First-principles data

| Formula | Symmetry | System | Functional | Remark | Result |
|---|---|---|---|---|---|
| Ag2SnSTe2 | P3m1, #156 | - | DFT-PBEsol | - | density of states N(E) averaged over approximately E_F ± 0.2 eV 0.605 states/eV per atom |
| Fe3PtCo2 | Cmmm, #65 | - | DFT-PBEsol | - | density of states N(E) averaged over approximately E_F ± 0.2 eV 1.119 states/eV per atom; spin polarisation of the electronic states near the Fermi level -41.58 %; maximum site-projected spin moment 2.607 Bohr magnetons |
| Ti4NiPd | P4/mmm | - | DFT-r2SCAN | - | density of states N(E) averaged over approximately E_F ± 0.2 eV 0.666 states/eV per atom |
| RuPt | Pmma | on the lattice of RuRh | DFT (LDA) | - | density of states N(E) averaged over approximately E_F ± 0.2 eV 1.357 states/eV per atom; average electron speed at the Fermi level 3.418 10⁵ m/s |
| Sc2RuIr | Fm-3m, #225 | - | TPSS | - | density of states N(E) averaged over approximately E_F ± 0.2 eV 0.439 states/eV per atom; average electron speed at the Fermi level 7.646 10⁵ m/s |
| Sn2GeSi | Fmm2 | - | DFT (LDA) | - | density of states N(E) averaged over approximately E_F ± 0.2 eV 0.121 states/eV per atom |
| ZrSi2 | Cmcm | - | r2SCAN+SOC | - | density of states N(E) averaged over approximately E_F ± 0.2 eV 0.223 states/eV per atom |
| AuCd | R-3m | - | DFT-HSE06 | - | density of states N(E) averaged over approximately E_F ± 0.2 eV 0.262 states/eV per atom |
| YAu4In | Cmmm, #65 | - | DFT-PBEsol | - | density of states N(E) averaged over approximately E_F ± 0.2 eV 0.345 states/eV per atom; polarization-averaged intraband plasma energy 4.896 eV; ⟨ρλ⟩ (orientational average) 15.00 10⁻¹⁶ Ω m² |
| AuAgIn4 | P2/m, #10 | on the lattice of AuAgSn4 | optB86b-vdW | - | density of states N(E) averaged over approximately E_F ± 0.2 eV 0.381 states/eV per atom |
| CaScLi2Ga2 | P-3m1 | - | BEEF-vdW | - | density of states N(E) averaged over approximately E_F ± 0.2 eV 0.629 states/eV per atom |
| TiAgInSn | Pmmm, #47 | on the lattice of ZrAgInSn | DFT-PBEsol | - | density of states N(E) averaged over approximately E_F ± 0.2 eV 0.551 states/eV per atom; average electron speed at the Fermi level 4.215 10⁵ m/s; polarization-averaged intraband plasma energy 4.388 eV; ⟨ρλ⟩ (orientational average) 14.78 10⁻¹⁶ Ω m² |
| LaFe2In2B | P4/mmm, #123 | - | DFT-HSE06 | - | density of states N(E) averaged over approximately E_F ± 0.2 eV 0.121 states/eV per atom |
| Sn4SiGe3 | R3m, #160 | - | DFT-PBEsol | - | density of states N(E) averaged over approximately E_F ± 0.2 eV 0.135 states/eV per atom |
| FeNiAl2 | P4/mmm | on the lattice of FePdAl2 | DFT-PBEsol | - | density of states N(E) averaged over approximately E_F ± 0.2 eV 0.608 states/eV per atom; average electron speed at the Fermi level 2.894 10⁵ m/s |
| TiZr2 | I4/mmm, #139 | - | DFT-PBEsol | doubtful: it relaxed to a cell whose proportions differ from the given one's by over 8% | density of states N(E) averaged over approximately E_F ± 0.2 eV 1.647 states/eV per atom; average electron speed at the Fermi level 2.898 10⁵ m/s; polarization-averaged intraband plasma energy 5.146 eV; bare in-plane plasma frequency ω_p,ab 5.426 eV; intraband plasma frequency ω_p (E ∥ c) 4.534 eV; ⟨ρλ⟩ (orientational average) 7.021 10⁻¹⁶ Ω m² |